Compound; Case; Theory; Remark; Result
a-Ta₂O₅ with a surface OH coverage of 4.7 per nm²; "reaction O-H* + MoO2Cl2 → O-MoO2Cl* + HCl at a full inhibitor layer of trimethoxy(propyl)silane (bound by Si(nPr)(OMe)3 + H* → SiC5H13O2* + CH4O; 1.6 per nm²), A = 1.27 nm² per cell"; r²SCAN+rVV10; "not checked against measurements; one patch of a glass that a learned potential made; the slab has a lower form"; "ETS − E(separated reactants) -0.32 eV; activation energy from the adsorbed state 0.66 eV; shift of the transition-state energy by the inhibitor, inhibited less uninhibited surface, each at its best site 0.93 eV; energy change of reaction from isolated reactants to adsorbed products -0.74 eV; overall energy change of reaction from isolated reactants to isolated products -0.26 eV"
clean Ru(0001) surface; "reaction C4H11OSi* + H2O → SiMe3(OMe) + OH* at a full inhibitor layer of methoxytrimethylsilane (bound by SiMe3(OMe) → SiC4H11O* + ½ H2; 2.5 per nm²), A = 1.57 nm² per cell"; r²SCAN+rVV10; "this method missed its lab check on layers' densities and losses; includes a rearrangement of the surface; some of the layer's molecules broke further as it was packed"; activation energy from the adsorbed state 0.93 eV
the reaction OCHC(O)O* + O* → OC(O)CO* + OH* on Cu(111); -; optB88-vdW//rev-vdW-DF2; the same calculation in rev-vdW-DF2 missed its lab check; activation energy relative to the separately adsorbed reactants 0.74 eV
gaseous MgMe(NH2); name: amido(methyl)magnesium; binary-encounter-Bethe (BEB) theory on Hartree-Fock orbitals with an ωB97M-V threshold; not checked against measurements; "total electron-impact ionization cross section at 10 eV 0.237 Å²; total electron-impact ionization cross section at 12 eV 0.904 Å²; total electron-impact ionization cross section at 15 eV 2.03 Å²; total electron-impact ionization cross section at 20 eV 4.17 Å²; total electron-impact ionization cross section at 30 eV 6.80 Å²; total electron-impact ionization cross section at 50 eV 8.71 Å²"
bare W(110) versus methylated amorphous SiO2 (a model of SiOCH), with 2.8 Si-CH3 and 1.4 OH per nm²; "initial uptake of tetrakis(dimethylamido)hafnium after the inhibitor aniline (100 Pa; a layer with a one-molecule gap in each cell wherever it stays), precursor at 10 Pa"; transition-state theory on rev-vdW-DF2//r²SCAN+rVV10 (no better than guessing on published processes); "this method missed its lab check on sticking probabilities; first steps on ideal surfaces, not a film's selectivity; one patch of a glass that a learned potential made; the slab may have a lower form; this approach missed its lab check on selectivity; uptake on SiOCH is rough; uptake on W(110) may be too high"; "log10(R_W(110)/R_SiOCH) for uptake at 150 °C 0.0; log10(R_W(110)/R_SiOCH) for uptake at 250 °C 0.0; log10(R_W(110)/R_SiOCH) for uptake at 350 °C 0.0"
Al4 cluster adsorbed on clean TiN(100); not reacted with the substrate; DFT-PBEsol; the same calculation in r2SCAN+rVV10 missed its lab check; energy of the heaped or upright form less the flat-lying form 1.54 eV
gaseous [Y(iBu)3]2; -; PBE0-D3(BJ); -; "total dipole moment 0.41 D; energy of the highest occupied molecular orbital -5.60 eV; calculated HOMO/LUMO gap, ΔEH-L 5.22 eV; zero-point vibrational energy (ZPVE) 1883.2 kJ/mol; standard-state entropy at 298 K 983 J/(mol K); harmonic wavenumber of the strongest infrared band 2674 1/cm"
densified vitreous SiO₂; one He atom, most stable site in a single supercell, center 3.02 Å from the nearest unperturbed host atom, shortest guest–host distance d(He–O) = 3.03 Å; PBE0-D3(BJ) on r²SCAN+rVV10 geometries; "not checked against measurements; the glass is a bond-switching model"; incorporation energy E_inc (free-gas reference, negative means bound) -0.05 eV
SiHF₃ adsorbed on the Si-terminated CoSi₂(111) surface; -; rev-vdW-DF2; this method missed its lab check; "binding energy to the surface (negative if bound) -0.20 eV; reaction energy to form it from the gases HF, SiH₄ and H₂ -4.11 eV"
amorphous multicomponent oxide with In, Ga and Zn cations in a mole ratio of 10:1:1; "O atom (bonded to 3 In and 1 Ga; 3.49 Å from the defect) at an O vacancy holding one H (charge -1; as H on metal; the missing O was bonded to 4 In; nearest metals In at 2.2 Å, In at 2.4 Å, In at 2.5 Å, In at 2.6 Å and In at 2.6 Å)"; HSE06 on r²SCAN geometries; "such values missed their lab check; a learned potential made the glass; it may ionize in a larger cell; metals trap two of the electrons, and in HSE06 such forms are almost never as stable as charge +1; the sign means little, as η is near 1"; C_Q (e²qQ/h) of ¹⁷O 2.36 MHz
4H-SiC; nitrogen interstitial defect adjacent to a phosphorus atom occupying a silicon lattice site, 4H polytype, charge 0, on the Si site with 4 C at 1.89 to 1.90 Å, atom: P with 1 N at 1.57 Å and 3 C at 1.79 to 1.81 Å, part of the defect; DFT (r2SCAN); -; ground-state Bader charge of P 2.66 e
OH/NH-terminated β-Si₃N₄(0001) (6.0 OH/nm², 6.0 NH/nm²); "etch step (*N)2SiF2 + HF(g) + NH3(g) → (*N)SiF3 + *NH + NH3(g) (HF breaking the Si-N back bond, with NH3 as the proton's relay; once the site has reacted with 1 HF; the site also has a dative bond to *NH2), simulation cell of 1.50 nm²"; RPBE//r²SCAN+rVV10; "r2SCAN+rVV10 missed its lab check on barriers; a higher saddle may lie on the way; a lower path may exist; the saddle covers only a later part of the step; the surface is metastable, as it has a lower form"; relative TS energy (separated reactants = 0) 0.94 eV